Calculated properties

r2SCAN+rVV10 predicts that Ba$_{4}$RbSb$_{3}$O in I4/mcm has a shear modulus of 18.1 GPa, a Young's modulus of 44.7 GPa, a Poisson ratio of 0.24, a density of 5.11 g/cm³, a hydrostatic bulk modulus of 28.2 GPa and a universal anisotropy index of 0.12.
r2SCAN meta-GGA predicts that Ga$_{9}$Pd$_{2}$Mg$_{3}$ in Immm has a unscreened plasma energy of free electrons of 5.09 eV, a least unscreened plasma energy over polarisations of 4.60 eV, a lowest plasmon of 14.39 eV, a plasmonic quality −ε1/ε2 at 633 nm of 0.34, a sunlight absorbed by an opaque piece of 32 % and a daylight through a 10 nm film of 12 %.
r2SCAN meta-GGA gives PuLi$_{3}$Sb$_{2}$ in P-3m1 a net magnetic moment of 0.00 μB/atom.
r2SCAN meta-GGA gives SnGa$_{3}$Pd$_{4}$Ca$_{2}$ in P-4m2 a width of hyperbolic range of 0.00 eV and a mean interband ε2 from 800 to 2500 nm of 41.
r2SCAN+rVV10 gives CdYCsTe$_{3}$ in Cmcm a formation energy of -1.31 eV/atom.
r2SCAN meta-GGA gives Rh$_{3}$YSiB in P-6m2 a nearest neighbours (Rh–B) of 2.27 Å, a nearest neighbours (Rh–Si) of 2.36 Å and a nearest neighbours (Y–B) of 3.16 Å.
GW (G0W0@r2SCAN) gives Mn$_{2}$Ba$_{2}$As$_{2}$O in C2/m a computed least direct gap of 1.59 eV, a computed band gap with spin-orbit coupling of 1.56 eV, a quasiparticle weight at valence top of 0.72 and a quasiparticle weight at conduction bottom of 0.75.
r2SCAN meta-GGA gives Bi3In4S10 in P-1 a mean Bader basin volume (Bi) of 24.1 Å³, a mean Bader basin volume (In) of 15.3 Å³ and a mean Bader basin volume (S) of 26.6 Å³.
r2SCAN+rVV10 predicts that SnTl$_{2}$TeSe in P2$_{1}$/m has a states at Fermi level with spin-orbit coupling of 0.07 per eV per atom.
r2SCAN+rVV10 gives IrCs$_{4}$O$_{4}$ in I4/m an electron mass (in the ab plane) of 16 m_e and an electron mass (along c) of 12 m_e.
r2SCAN meta-GGA predicts that AgPd$_{2}$LiH$_{2}$ in Cmmm has an interband ε2 (0.5 eV) of 14, an interband ε2 (0.75 eV) of 4.0, an interband ε2 (1 eV) of 1.6, an interband ε2 (1.25 eV) of 1.5, an interband ε2 (1.5 eV) of 5.1 and an interband ε2 (2 eV) of 12.
r2SCAN+rVV10 predicts that ReKCsS$_{4}$ in P2$_{1}$/m has a states at the Fermi level of 0.43 per eV per atom.
r2SCAN meta-GGA predicts that CdRaP$_{2}$O$_{7}$ in P-1 has an energy above hull of 0.0 meV/atom, a cohesive energy of 5.22 eV/atom, a density of 5.48 g/cm³ and a formation energy with spin-orbit coupling of -2.563 eV/atom.
r2SCAN meta-GGA predicts that alpha-RuP$_{4}$ in P2$_{1}$/c has an elastic constant (C11) of 264 GPa, an elastic constant (C12) of 94.0 GPa, an elastic constant (C13) of 102 GPa, an elastic constant (C22) of 272 GPa, an elastic constant (C23) of 98.4 GPa and an elastic constant (C33) of 295 GPa.
r2SCAN+U+rVV10 shifted to the HSE06 gap predicts that MnNaRbCl$_{6}$ in P312 has a computed onset above band gap of 0.10 eV, an onset of direct absorption at 10 per μm of 2.81 eV, a direct absorption at 589 nm of 0.00 per μm and an efficiency of an ideal solar cell 0.5 μm thick by direct absorption of 11.8 %.
r2SCAN shifted to the HSE06 gap predicts that Zr$_{3}$K$_{2}$OF$_{12}$ in R-3m has a refractive index at long wavelengths of 1.57, an electronic permittivity of 2.48, a refractive index at 589 nm of 1.59, a birefringence at long wavelengths of 0.009, a birefringence at 589 nm of 0.009 and a Abbe number of 71.